Calculated properties

[PBEsol on r²SCAN geometries] P_Ti in a-Ti35Al15N50, average over sites (remark: not checked against measurements; a learned potential made the glass; some hops don't start from their lowest state; sites were chosen for an easy hop of the host's atom): barrier to jump into a neighbouring Ti vacancy = 0.89 eV
[r²SCAN] Ni substituted for Cu at the (211) twin boundary of θ-phase CuAl2, solute coverage of one atom per 0.74 nm² (remark: not checked against measurements): ΔW_sep per solute atom (Rice-Wang), solute at the most stable site of either fracture surface, negative for embrittlement = 0.04 eV, change in work of separation per unit area (solute at its most stable site on either fracture surface) = 0.01 J m⁻², surface binding energy of the solute with respect to a substitutional site in bulk CuAl2, most stable site on either fracture surface, negative for binding = -0.14 eV
[r²SCAN+rVV10] bare (-111) surface of monoclinic HfO2, reaction SiH4 → SiH3* + H* (dissociative adsorption), simulation cell of area 1.31 nm²: zero-point correction to the barrier height measured from the adsorbed reactants = -0.06 eV, ΔZPE (separated reactants → transition state) = 0.06 eV, ZPE correction to the pre-reaction adsorption energy = 0.12 eV, zero-point correction to the reaction energy from the separated reactants to the product = 0.07 eV
[HSE06] ordered Hf0.5Zr0.5O2 (#7), fluorine–titanium defect pair (F_O–Ti_Hf), polar orthorhombic phase, Hf and Zr in alternate (001) planes, charge 0, spin 1/2, on the O site with 2 Hf and 1 Zr at a mean 2.11 Å, about C1 symmetry, nucleus: Ti with 6 O at 2.02 to 2.43 Å and 1 F at 2.15 Å, part of the defect and with the most spin (remark: not checked against measurements): ⁴⁷Ti quadrupolar coupling constant = 49.4 MHz, nuclear quadrupole coupling asymmetry η = 0.38
[r²SCAN+rVV10] H/Si(110) at a coverage of one H on every top-layer Si atom, etch step (*Si)Si(OH)3 + H2O2(g) → *Si(OH) + Si(OH)4(g) (H2O2 breaking the last Si-Si back bond; once the site has reacted with 2 H2O), in-plane cell area of 1.25 nm² (remark: may include the relief of strain in an etched pit): dipole moment change Δμz per cell (z pointing out of the surface, after minus before the step, any volatile product removed) = -0.03 e Å
[RPBE//r²SCAN+rVV10] clean InN(10-10) surface, reaction Si2H6(g) → SiH3* + SiH3* (dissociative adsorption; SiH3 goes to the N atom and SiH3 to the In atom) at two bonded surface atoms (bare In and bare N), surface supercell of 1.61 nm² (remark: not checked against measurements): E(product) − E(separated reactants) = -2.00 eV
[DD-PBE0 on HSE06 geometries] m-zirconium(IV) oxide, niobium–yttrium defect pair (Nb_Zr–Y_Zr), charge +1, spin 1/2, about C1 symmetry, nucleus: O with 3 Zr at 2.07 to 2.19 Å, 2.68 Å from the atom with the most spin: Fermi contact hyperfine coupling a_iso of ¹⁷O = -10.0 MHz, uniaxial hyperfine constant b of the oxygen-17 nucleus (A∥ = a + 2b) = -12.0 MHz, ¹⁷O CQ = 1.03 MHz, Voronoi spin population of the atom = 0.071 electrons
[BEEF-vdW on rev-vdW-DF2 geometries] bare RuAl(110), ordered monolayer of the alcohol C18H38O (R-OH → RO* + ½ H2, R = octadecyl), 3.19 molecules per nm², 2 per cell (remark: this kind of calculation missed its lab check; r2SCAN+rVV10's magnetism here may be an artefact; such changes were mostly too negative): Φ_coated − Φ_uncoated = -1.50 eV